The (001) surface plane of Cd (I4/mmm) (10.1 Å thick film) was studied in r²SCAN, where its average nearest-neighbor distance equals 2.985 Å, its separation of the film's two opposite outermost atomic planes equals 8.840 Å and its closest atom–atom distance equals 2.910 Å.
Within GGA-PBEsol, the (100) surface plane of InSb (Imm2) (14.0 Å thick film) is found to have an average nearest-neighbor distance of 2.994 Å, a separation of the film's two opposite outermost atomic planes of 11.23 Å and a closest atom–atom distance of 2.944 Å.
A (101̄0)-cut slab of CdSe (approximately 11 Å thick, with Te on the outermost Se sites) was studied in LDA, where its average nearest-neighbor distance equals 2.601 Å, its z_max − z_min of the atomic positions equals 9.668 Å and its distance from a substituent to the closest unsubstituted atom of the slab equals 2.650 Å.
Within GGA-PBEsol, the (0001) surface plane of hcp Ag (14.1 Å thick film) is found to have an average nearest-neighbor distance of 2.849 Å, a separation of the film's two opposite outermost atomic planes of 11.79 Å and a closest atom–atom distance of 2.849 Å.
The (110) surface of AlSb (F-43m) (6.6 Å film) was studied in GGA-PBE, where its average nearest-neighbor distance equals 2.692 Å, its separation of the film's two opposite outermost atomic planes equals 4.921 Å and its closest atom–atom distance equals 2.681 Å.
The (100) surface of orthorhombic MgSiN2 (Pna21) (7.9 Å film) was studied in GGA-PBEsol, where its average nearest-neighbor distance equals 1.766 Å, its separation of the film's two opposite outermost atomic planes equals 6.353 Å and its closest atom–atom distance equals 1.647 Å.
The (001) surface plane of β-FeB (5.9 Å thick film) was studied in GGA-PBEsol, where its average nearest-neighbor distance equals 1.894 Å, its separation of the film's two opposite outermost atomic planes equals 4.898 Å and its closest atom–atom distance equals 1.678 Å.
Within LDA, the (010) surface plane of CsK₄ (C2/m) (14.7 Å thick film) is found to have an average nearest-neighbor distance of 4.374 Å, a separation of the film's two opposite outermost atomic planes of 11.98 Å and a closest atom–atom distance of 4.317 Å.